With r2SCAN+rVV10, we obtain for Cu3AlSe4 in I-42m a B0 of 77 GPa.
With r2SCAN+DMFT at 600 K with a fixed double counting, we obtain for Zr2CoAl3 in R-3m (double counting: fixed, kelvin: 600, wavelength: 633) an energy gap of the paramagnetic phase in the DMFT optical-response calculation of 0.0 eV, a R(633 nm) from DMFT of 55 %, a DMFT-calculated linear absorption coefficient for 633 nm light of 65.3 per μm, a ratio of DMFT to DFT optical spectral weight up to 0.5 eV of 94 %, a solar absorptivity of the planar metal surface from dynamical mean-field theory of 43 % and a visible light transmittance of a 10 nm metal film (DMFT) of 24 %.
Calculations on interstitial H in Sc3InN2 in P63/mmc with r2SCAN yield a binding energy of a single interstitial H atom of 0.15 eV, a V(host + one H atom) − V(host) of 2.2 Å³ and a change in total magnetic moment of the cell on adding one H atom of 0.00 Bohr magnetons.
With r2SCAN, we obtain for the (110) surface plane of AgCuZnSiTe4 in I-4 a specific surface energy of 0.44 J/m2.
With r2SCAN, we obtain for the (100) surface plane of HfZr4O in C2/c a WF of 3.57 eV.
Calculations on the (111) surface plane of C15 CaIr2 with r2SCAN (remark: on (111), next to Ca and Ir) yield a r2SCAN dissociative adsorption energy of N2 (adjacent fragments) of -1.01 eV.
Calculations on Fe4Ni in Fmmm with r2SCAN+rVV10 yield an E_form of -0.02 eV/atom.
With r2SCAN+U, scaled to measurement, we obtain for CaNb2O4 in Pbcm a r2SCAN+U-derived photon energy of Mn(II) emission of 1.90 eV.
With r2SCAN, we obtain for TiMn2Al5 in I4/mmm an E_form of -0.39 eV/atom.
Experimentally, Y2Si2O7 (P-1) has a density of 4.18 g/cm³ (α, theoretical (X-ray) density). Calculations on α-yttrium disilicate with r2SCAN yield a D_calc of 4.37 g/cm3, an energy relative to competing phases of 7 meV atom⁻¹ and an E_coh per atom of 6.90 eV/atom.
Calculations on HgCd3S4 in P-43m with HSE06 with spin-orbit coupling yield a calculated band gap Eg of 1.65 eV.
Calculations on the (321) surface of A15 Nb3Al in Pm-3n with r2SCAN yield a WF of 3.77 eV.
Calculations on the (111) surface plane of KPbVO4 in Pnma with PBEsol yield a specific surface energy of 0.33 J/m2.
With r2SCAN, we obtain for the (21-30) surface plane of Ti2MnFe3 in P63/mmc a specific surface energy of 2.57 J/m2.
With r2SCAN, we obtain for the (121) surface plane of GdFeO3 (gadolinium orthoferrite) in Pnma an adsorption energy of intact H2 (r²SCAN) of -0.13 eV.
Calculations on CuNiCoS4 in Imma with r2SCAN+rVV10 yield a D_calc of 4.88 g/cm3, an energy relative to competing phases of -17 meV atom⁻¹, an E_coh per atom of 4.27 eV/atom and a density of states at the Fermi energy of 0.32 per eV per atom.
With r2SCAN, we obtain for the (001) surface of ZrTiIr in Imma a specific surface energy of 2.54 J/m2.
With r2SCAN+rVV10, we obtain for Ba3ZnON2 in P4/mmm an E_form of -1.27 eV/atom.
With r2SCAN0, we obtain for Ca8Pt7TiF48 in R-3 an E_form of -2.85 eV/atom.
Calculations on the (11-22) surface plane of Hf3Ti2Sb3 in P63/mcm with r2SCAN yield a specific surface energy of 1.24 J/m2.
With r2SCAN, we obtain for the (130) surface plane of Ti6AlC4 in Cmcm a WF of 4.03 eV.
Calculations on CsSnSbTe3 in P3m1 with r2SCAN+rVV10 yield a D_calc of 5.72 g/cm3, an energy relative to competing phases of 19 meV atom⁻¹ and an E_coh per atom of 2.94 eV/atom.
Calculations on Cu2CdSnTeSe3 in Cm with r2SCAN yield an E_form of -0.40 eV/atom.
With r2SCAN, we obtain for ScVO3 in Ibca an average volume per atom of 11.1 Å³/atom.